DFT results

formula & case & method & remark & result \\
\hline
wurtzite-structure AlN containing 25 at.% calcium and 25 at.% germanium relative to total cations & stress-free, one quasi-random Al24Ca12Ge12N48 cell, single domain & r2SCAN+rVV10 & this method missed its lab check & piezoelectric constant d33 8.4 pm/V; piezoelectric constant d31 -3.7 pm/V; piezoelectric constant d15 -3.7 pm/V; piezoelectric constant d33,f of a clamped film (along c) 5.39 pm/V \\
polar orthorhombic (Pca21) Hf0.5Zr0.5O2 with Al on 6.25% of the cation sites and Ta on 6.25% of the cation sites & stress-free, one quasi-random Hf14Zr14Al2Ta2O64 cell, single domain, axis 1 the long one and 3 along the polarization as counted from fluorite & PBEsol & not checked against measurements & piezoelectric constant d33 -2.2 pm/V; piezoelectric constant d31 -5.3 pm/V; piezoelectric constant d32 -2.1 pm/V; piezoelectric constant d15 -5.1 pm/V; piezoelectric constant d24 9.9 pm/V; piezoelectric constant d33,f of a clamped film (along c) -4.27 pm/V \\
polar orthorhombic (Pca21) ZrO2 with Sb on 18.8% of the cation sites and compensating vacancies on 4.69% of the O sites & stress-free, one quasi-random Zr26Sb6O61 cell, single domain, axis 1 the long one and 3 along the polarization as counted from fluorite & LDA & not checked against measurements; uncertain, as one strain is very soft & piezoelectric constant d33 -1.8 pm/V; piezoelectric constant d31 -2.0 pm/V; piezoelectric constant d32 -2.9 pm/V; piezoelectric constant d15 -4.1 pm/V; piezoelectric constant d24 7.1 pm/V \\
wurtzite-structure GaN containing 8.33 at.% beryllium and 8.33 at.% zirconium relative to total cations & stress-free, one quasi-random Ga40Be4Zr4N48 cell, single domain & HSE06 & the same calculation in r2SCAN+rVV10 missed its lab check & piezoelectric constant d33 4.2 pm/V; piezoelectric constant d31 -1.9 pm/V; piezoelectric constant d15 -2.8 pm/V; piezoelectric constant d33,f of a clamped film (along c) 3.00 pm/V \\
wurtzite Al0.83Sc0.17N doped with 4.17% Gd on the cation sites & stress-free, one quasi-random Al38Sc8Gd2N48 cell, single domain & HSE06 & the same calculation in r2SCAN+rVV10 missed its lab check & piezoelectric constant d33 11.0 pm/V; piezoelectric constant d31 -4.3 pm/V; piezoelectric constant d15 -3.1 pm/V; piezoelectric constant d33,f of a clamped film (along c) 7.06 pm/V \\
polar orthorhombic (Pca21) HfO2 with Ca on 6.25% of the cation sites and compensating vacancies on 3.12% of the O sites & stress-free, one quasi-random Hf30Ca2O62 cell, single domain, axis 1 the long one and 3 along the polarization as counted from fluorite & PBEsol & not checked against measurements & piezoelectric constant d33 -1.6 pm/V; piezoelectric constant d31 -1.6 pm/V; piezoelectric constant d32 -2.6 pm/V; piezoelectric constant d15 -2.3 pm/V; piezoelectric constant d24 6.8 pm/V; piezoelectric constant d33,f of a clamped film (along c) -3.00 pm/V \\
polar Pca2₁ phase of Hf0.5Zr0.5O2 with 3.12 cat.% Mg and compensating vacancies on 1.56% of O sites & stress-free, one quasi-random Zr16Hf15MgO63 cell, single domain, axis 1 the long one and 3 along the polarization as counted from fluorite & LDA & not checked against measurements & piezoelectric constant d33 -2.6 pm/V; piezoelectric constant d31 -0.6 pm/V; piezoelectric constant d32 -2.6 pm/V; piezoelectric constant d15 -1.7 pm/V; piezoelectric constant d24 8.9 pm/V; piezoelectric constant d33,f of a clamped film (along c) -3.73 pm/V \\
wurtzite Ga0.75Sc0.25N with La on 16.7% of the cation sites & stress-free, one quasi-random Ga28Sc12La8N48 cell, single domain & PBEsol & the same calculation in r2SCAN+rVV10 missed its lab check & piezoelectric constant d33 17.7 pm/V; piezoelectric constant d31 -7.9 pm/V; piezoelectric constant d15 -8.8 pm/V; piezoelectric constant d33,f of a clamped film (along c) 8.93 pm/V \\
wurtzite-structure GaN containing 4.17 at.% zinc and 4.17 at.% germanium relative to total cations & stress-free, one quasi-random Ga44Zn2Ge2N48 cell, single domain & r2SCAN & the same calculation in r2SCAN+rVV10 missed its lab check & piezoelectric constant d33 2.4 pm/V; piezoelectric constant d31 -1.3 pm/V; piezoelectric constant d15 -2.9 pm/V; piezoelectric constant d33,f of a clamped film (along c) 1.82 pm/V \\
wurtzite-structure AlN containing 2.08 at.% lithium and 4.17 at.% hafnium relative to total cations & stress-free, one quasi-random Al45Hf2LiN48 cell, single domain & PBEsol & the same calculation in r2SCAN+rVV10 missed its lab check & piezoelectric constant d33 8.1 pm/V; piezoelectric constant d31 -3.2 pm/V; piezoelectric constant d15 -3.2 pm/V; piezoelectric constant d33,f of a clamped film (along c) 5.79 pm/V \\
Ca,W-codoped polar orthorhombic ZrO2 (Pca2₁) with 6.25% Ca and 6.25% W on the cation sites & stress-free, one quasi-random Zr28Ca2W2O64 cell, single domain, axis 1 the long one and 3 along the polarization as counted from fluorite & PBEsol & not checked against measurements & piezoelectric constant d33 -2.8 pm/V; piezoelectric constant d31 -3.9 pm/V; piezoelectric constant d32 -2.7 pm/V; piezoelectric constant d15 -3.5 pm/V; piezoelectric constant d24 10.4 pm/V; piezoelectric constant d33,f of a clamped film (along c) -4.85 pm/V \\
wurtzite AlN doped with 16.7% Cr on the cation sites & stress-free, one quasi-random Al40Cr8N48 cell, single domain & r2SCAN & the same calculation in r2SCAN+rVV10 missed its lab check; the gap is narrow, which makes responses unsure; uncertain, as one strain is very soft & piezoelectric constant d33 8.3 pm/V; piezoelectric constant d31 -3.1 pm/V; piezoelectric constant d15 -1.4 pm/V \\
polar Pca2₁ phase of ZrO2 with 6.25 cat.% Zn and compensating vacancies on 3.12% of O sites & stress-free, one quasi-random Zr30Zn2O62 cell, single domain, axis 1 the long one and 3 along the polarization as counted from fluorite & PBEsol & not checked against measurements & piezoelectric constant d33 -1.5 pm/V; piezoelectric constant d31 -0.8 pm/V; piezoelectric constant d32 -3.1 pm/V; piezoelectric constant d15 -0.3 pm/V; piezoelectric constant d24 13.7 pm/V; piezoelectric constant d33,f of a clamped film (along c) -2.80 pm/V \\
wurtzite-structure AlN containing 8.33 at.% calcium and 4.17 at.% vanadium relative to total cations & stress-free, one quasi-random Al42Ca4V2N48 cell, single domain & r2SCAN+rVV10 & this method missed its lab check & piezoelectric constant d33 7.4 pm/V; piezoelectric constant d31 -3.0 pm/V; piezoelectric constant d15 -3.0 pm/V; piezoelectric constant d33,f of a clamped film (along c) 5.14 pm/V \\
polar Pca2₁ phase of Hf0.5Zr0.5O2 with 6.25 cat.% Ga and compensating vacancies on 1.56% of O sites & stress-free, one quasi-random Hf15Zr15Ga2O63 cell, single domain, axis 1 the long one and 3 along the polarization as counted from fluorite & r2SCAN & not checked against measurements & piezoelectric constant d33 -1.0 pm/V; piezoelectric constant d31 -4.8 pm/V; piezoelectric constant d32 -2.5 pm/V; piezoelectric constant d15 -4.9 pm/V; piezoelectric constant d24 12.0 pm/V; piezoelectric constant d33,f of a clamped film (along c) -2.96 pm/V \\
hexagonal wurtzite AlN having Mg on 6.25% of its cation sites and compensating vacancies on 2.08% of its N sites & stress-free, one quasi-random Al45Mg3N47 cell, single domain & HSE06 & the same calculation in r2SCAN+rVV10 missed its lab check & piezoelectric constant d33 6.4 pm/V; piezoelectric constant d31 -2.5 pm/V; piezoelectric constant d15 -3.0 pm/V; piezoelectric constant d33,f of a clamped film (along c) 4.82 pm/V \\
wurtzite AlN with Be on 12.5% of the cation sites and Zr on 12.5% of the cation sites & stress-free, one quasi-random Al36Be6Zr6N48 cell, single domain & LDA & the same calculation in r2SCAN+rVV10 missed its lab check; linear only in small strains; functionals disagree widely & piezoelectric constant d33 14.2 pm/V; piezoelectric constant d33,f of a clamped film (along c) 9.00 pm/V \\
Pca2₁ HfO2 with 3.12% Gd on cation sites and 1.56% F on anion sites & stress-free, one quasi-random Hf31GdO63F cell, single domain, axis 1 the long one and 3 along the polarization as counted from fluorite & PBEsol & not checked against measurements & piezoelectric constant d33 -2.1 pm/V; piezoelectric constant d31 -2.6 pm/V; piezoelectric constant d32 -1.9 pm/V; piezoelectric constant d15 -2.6 pm/V; piezoelectric constant d24 7.6 pm/V; piezoelectric constant d33,f of a clamped film (along c) -3.49 pm/V \\
wurtzite Al0.67Sc0.33N with Si on 12.5% of the cation sites and compensating vacancies on 4.17% of the cation sites & stress-free, one quasi-random Al24Sc16Si6N48 cell, single domain & LDA & the same calculation in r2SCAN+rVV10 missed its lab check & piezoelectric constant d33 20.4 pm/V; piezoelectric constant d31 -7.2 pm/V; piezoelectric constant d15 -3.3 pm/V; piezoelectric constant d33,f of a clamped film (along c) 11.77 pm/V \\
wurtzite ZnO doped with Ti (2.08% of cation sites), charge-compensated by cation vacancies (2.08% of cation sites) & stress-free, one quasi-random Zn46TiO48 cell, single domain & r2SCAN & the same calculation in r2SCAN+rVV10 missed its lab check & piezoelectric constant d33 12.3 pm/V; piezoelectric constant d31 -6.1 pm/V; piezoelectric constant d15 -13.2 pm/V; piezoelectric constant d33,f of a clamped film (along c) 6.03 pm/V \\
wurtzite ZnO doped with Mg (25% of all cation sites), with the dopants restricted to alternating c-planes & stress-free, Zn36Mg12O48 cell, single domain & LDA & the same calculation in r2SCAN+rVV10 missed its lab check & piezoelectric constant d33 13.6 pm/V; piezoelectric constant d31 -6.4 pm/V; piezoelectric constant d15 -12.6 pm/V; piezoelectric constant d33,f of a clamped film (along c) 6.60 pm/V \\
polar orthorhombic (Pca21) Hf0.5Zr0.5O2 with Pb on 6.25% of the cation sites and compensating vacancies on 3.12% of the O sites & stress-free, one quasi-random Hf15Zr15Pb2O62 cell, single domain, axis 1 the long one and 3 along the polarization as counted from fluorite & r2SCAN & not checked against measurements & piezoelectric constant d33 -1.3 pm/V; piezoelectric constant d31 -4.0 pm/V; piezoelectric constant d32 -3.3 pm/V; piezoelectric constant d15 -3.7 pm/V; piezoelectric constant d24 7.2 pm/V; piezoelectric constant d33,f of a clamped film (along c) -3.47 pm/V \\
Pca2₁ ZrO2 with 3.12% Al on cation sites and 1.56% F on anion sites & stress-free, one quasi-random Zr31AlO63F cell, single domain, axis 1 the long one and 3 along the polarization as counted from fluorite & HSE06 & not checked against measurements & piezoelectric constant d33 -1.5 pm/V; piezoelectric constant d31 -5.6 pm/V; piezoelectric constant d32 -2.4 pm/V; piezoelectric constant d15 -5.6 pm/V; piezoelectric constant d24 7.2 pm/V; piezoelectric constant d33,f of a clamped film (along c) -3.59 pm/V \\
wurtzite AlN with Sr on 8.33% of the cation sites and Zr on 8.33% of the cation sites & stress-free, one quasi-random Al40Sr4Zr4N48 cell, single domain & r2SCAN+rVV10 & this method missed its lab check & piezoelectric constant d33 7.4 pm/V; piezoelectric constant d31 -3.2 pm/V; piezoelectric constant d15 -4.3 pm/V; piezoelectric constant d33,f of a clamped film (along c) 5.02 pm/V \\